KAgZrF6 (space group No. 149), point defect H_i^0, 27-atom cell, from the pure elements by r2SCAN -> E_f 1.22 eV
MgIn2SiN4 (space group No. 121) by r2SCAN (remark: doubtful) -> hole effective mass (harmonic mean over directions) 1.137 m_e